We ran r²SCAN on Ta-doped Σ9 (221)[1-10] symmetric tilt grain boundary of fcc Ir (one solute atom per 0.89 nm²) (remark: not checked against measurements) and found that its free-surface segregation energy from a substitutional site in bulk Ir (negative if bound) (solute at its most stable site on either fracture surface) is -0.52 eV. We ran rev-vdW-DF2//r2SCAN+rVV10 on the reaction InCH3(g) → InCH3* (adsorption of a growth species) on clean Si(111)-(2×2) with adatoms (1.54 nm² cell) (remark: not checked against measurements; includes a rearrangement of the surface) and found that its adsorption energy (negative if bound) is -1.68 eV. We ran r2SCAN with HSE06 band edges on platinum substituting for lithium in rhombohedral lithium niobate in R3c (remark: spin-orbit coupling matters here, and is left out; less sure for a partly filled d or f shell; an unsure finite-size correction; the carriers may be the host's own; a charge may not be stable; the host's gap is unsure) and found that its transition level above valence band (+5/+4) is 0.74 eV and its transition level below conduction band (+5/+4) is 4.29 eV. When palladium substituting for gallium in beta-gallium oxide (on the Ga site with 6 O neighbours at a mean 2.00 Å, net spin 0 μB at charge +1 and 1 μB at charge 0) is calculated with DD-r2SCAN + one-dimensional multiphonon theory with HSE06 coupling (remark: the host also self-traps holes; such values missed their lab check badly, and real capture can be far faster), the direct multiphonon capture cross-section at 300 K (hole capture at charge 0) is 5.3e-21 cm².